4H-SiC (P63mc), O on C's site, on the 2b site with 4 Si neighbours at a mean 1.88 Å
functional: r²SCAN
nearest-neighbour O–Si distance, charge state +1: 1.85 angstrom
displacement of O from the lattice site in charge state +1: 0.40 angstrom
nearest-neighbour O–Si distance, charge state 0: 1.77 angstrom
displacement of O from the lattice site in charge state 0: 0.66 angstrom

diamond cubic Si (Fd-3m), point defect O_{Si}
functional: DD-RSH-CAM
nearest-neighbour O–Si distance, charge state 0: 1.68 angstrom
displacement of O from the lattice site in charge state 0: 0.85 angstrom
nearest-neighbour O–Si distance, charge state -1: 1.67 angstrom
displacement of O from the lattice site in charge state -1: 1.19 angstrom